DFT results

formula; case; theory; remark; binding energy Eb of the hafnium 4f7/2 level with respect to the vacuum level of the surface without adsorbates (calibrated to one measured line) [eV]
amorphous HfO2 with a surface fluorine density of 6.7 nm⁻²; "surface Hf atom (bonded to 6 O, and to F of the adsorbate; 3.7 Å below the adsorbate-free surface's top heavy atom) beside intact adsorbed SiF4, coverage 0.84 per nm²"; r2SCAN ΔSCF on r2SCAN+rVV10 geometries; "its lab check passed, but had no case like this; one small patch, and a learned potential made the glass; the surface is metastable, as it has a lower form; its calibration, in a metal, may not carry over; a bond of the surface opens; less sure for a transition metal in a compound"; 22.29